{"formula": "AgCaP", "sg": "P-62m", "xc": "DFT-PBE", "formation energy from the elements [eV atom⁻¹]": -0.8}
{"formula": "CuYZn2", "sg": "Fm-3m", "xc": "PW91", "formation energy from the elements [eV atom⁻¹]": -0.3}